DFT-r2SCAN run on low-density non-crystalline InGaZnO4 (mass density 5.53 g/cm³), O atom (bonded to 1 In, 1 Ga and 2 Zn; 2.50 Å from the defect) at interstitial H (charge -1; as H on metal; nearest metals Zn at 1.7 Å, Ga at 1.8 Å, Zn at 2.2 Å, Ga at 2.9 Å and Ga at 3.1 Å) (remark: not checked against measurements; a learned potential made the glass; usually not the lowest form at this charge; without the cell's charged background, about 0.2 eV higher per unit of positive charge; with the core hole its sign may differ) finished: initial-state O 1s binding-energy shift (relative to its element's mean in the defect-free film) = -0.10 eV, initial-state O 1s binding-energy shift (relative to the same atom without the defect) = -0.03 eV